Calculated properties

1. AlCaSiN$_3$ (No. 4), (100)-oriented surface, 14.7 Å film: LDA calculated smallest direct gap 2.729 eV; vs observed: bulk AlCaSiN3 (orthorhombic, Cmc21): band gap = 4.91 eV
2. ZnMgS$_2$ (No. 62), (010)-oriented surface, 9.1 Å film: r²SCAN+D3(BJ)-ATM calculated smallest direct gap 2.939 eV
3. Al$_2$Ga$_3$N$_2$P$_3$ (No. 119), (100)-oriented surface, 5.4 Å film: r2SCAN (remark: doubtful: the gap is so narrow that the bands may be crossed or inverted) calculated smallest direct gap 0.331 eV
4. AgBS$_2$ (No. 4), (001)-oriented surface, 14.2 Å film: HISS calculated smallest direct gap 2.536 eV
5. Zn$_2$CdS$_3$ (No. 44): r²SCAN+D4 calculated smallest direct gap 2.175 eV
6. ZrHf$_2$S$_3$Se$_3$ (No. 157): mTASK calculated smallest direct gap 2.380 eV
7. AlInS$_2$ (No. 5), (100)-oriented surface, 15.0 Å film: HSE06 calculated smallest direct gap 1.716 eV
8. ZrS$_2$Br$_2$ (No. 2), 2D slab, 2 layers: r²SCAN+D3(BJ)-ATM calculated smallest direct gap 1.795 eV
9. PbVAsO6 (P312), (11-20) surface, 10.0 Å film: HSE06 calculated smallest direct gap 2.933 eV
10. InCa$_3$N$_3$ (No. 176): r2SCAN calculated smallest direct gap 1.222 eV
11. tetragonal Rb$_4$KI$_5$ (No. 139): r2SCAN calculated smallest direct gap 4.455 eV
12. TeSe$_2$ (No. 12), 2D slab, 3 layers: GW (G0W0 from r²SCAN) calculated smallest direct gap 1.810 eV